Calculated properties

Pb6SSe5 in C2/m
functional: DFT (r2SCAN)
remark: doubtful
electron effective mass: 0.15 m_e

Li2BaSiSTeSe2 in Cm
functional: HSE12s
electron effective mass: 0.39 m_e

wurtzite-stannite Ag2ZnGeS4
functional: DFT-PBEsol
electron effective mass: 0.13 m_e

Li8TeS3 in Pm-3m
functional: DFT (r2SCAN)
electron effective mass: 0.39 m_e